DFT results

We ran DFT-LDA on anatase TiO2 co-doped with 1 Ga on Ti and 1 Cl on O sites per 8 formula units (lowest in energy of the arrangements tried, cell shape and volume relaxed, space group P1, parent anatase cell axes with a ≤ b) (remark: the same calculation in PBEsol on the r2SCAN+rVV10 structure missed its lab check) and found that its ε_∞,aa is 6.14, its electronic dielectric constant ε_∞ along b is 5.45 and its ε_∞ (E ∥ c) is 5.70.
When gaseous RuH2(CO)2⁺ (doublet, rearranged, cation of: dicarbonyldihydridoruthenium) is calculated with ωB97X-D3(BJ), the shortest ruthenium–hydrogen distance is 1.631 angstrom and the shortest ruthenium–carbon distance is 2.006 angstrom.
When the reaction Zn(OH)* + F* + H2O(g) → Zn(OH)2* + HF(g) at a top Zn atom (originally bonded to 4 F and 1 O) on fluorinated ZnO(10-10) in the wurtzite structure, 11.9×10¹⁴ F/cm² (1.34 nm² surface cell) is calculated with rev-vdW-DF2//r2SCAN+rVV10 (remark: not checked against measurements; the surface is metastable, as it has a lower form), the reaction energy for uptake of the ligand is 0.07 eV.
When bond scission in SiBr2I2* yielding SiBrI2* + Br* on hexagonal MoSi2(10-11) terminated by Si atoms is calculated with rev-vdW-DF2 (remark: the surface itself rearranges), the d_TS(Si-Br), breaking bond is 2.58 angstrom, the rigid-slab imaginary frequency at the first-order saddle point, given as a positive number is 15 cm^-1, the q_ads(TS), net Bader charge is -0.38 e and the zero-point energy correction to the forward activation energy is -0.03 eV.
We ran r2SCAN meta-GGA on N on O's site in amorphous In-Ga-Zn oxide (In:Ga:Zn = 1:2:1) (charge 0, with N bonded to Zn at 1.90 Å, Zn at 1.93 Å, In at 2.05 Å) (remark: a learned potential made the glass) and found that its QTAIM charge of that N atom is -1.07 e.
When Gd-substituted polar orthorhombic ZrO2 with Gd on 6.25% of cation sites and 1.56% of the O sites vacant to compensate it (ε = 0% (biaxial), (001) film, Zr30Gd2O63 SQS supercell, uniform P reversal along the tetragonal-mediated path) is calculated with DFT-LDA (remark: the same calculation in r2SCAN+rVV10 missed its lab check; real films switch at far lower fields), the intrinsic coercive field for forward switching, from the steepest slope of the energy path is 7.0 MV/cm and the intrinsic coercive field from max. dE/dP along the path, backward switching is 5.3 MV/cm.
When gaseous PtBr4⁺ (quartet, cation of: platinum tetrabromide) is calculated with ωB97M-V//ωB97X-D3(BJ) (remark: a ground state's spin is unsure), the electronic energy of the doublet relative to the quartet is -0.20 eV.
We ran HSE06 hybrid DFT on the Σ59 (7-13)[11-2] symmetric tilt grain boundary in rock-salt MgO (remark: not checked against measurements) and found that its work of separation, W_sep is 1.62 J m-2.